Crystal & Case & Theory & Remark & Polarization reversal barrier [meV per formula unit] \\
\hline
HfO2:Er (Pca2₁, 6.25% cation-site substitution, 1.56% of O sites vacant for charge balance) & (111) film under 0% biaxial strain, one quasirandom Hf30Er2O63 supercell, lowest of the unconstrained polarization-reversal paths found, 32 f.u. reversed & r²SCAN & not checked against measurements & 45.8 \\